Computed values

Crystal, System, Method, Remark, Initial-state Bader charge of Mo (no core hole) [e], q_Bader(Mo) with the core hole (hole charge included) [e]
bare Mo(110) slab, "surface Mo atom (bonded to 10 Mo, and to Cl of the adsorbate; 0.1 Å above the adsorbate-free surface's top heavy atom; one of 2 alike) beside intact adsorbed Si(nPr)Cl3, adsorption density 0.89 nm⁻²", r2SCAN on r2SCAN+rVV10 geometries, "at best metastable, as a reacted form is lower", 0.05, -0.38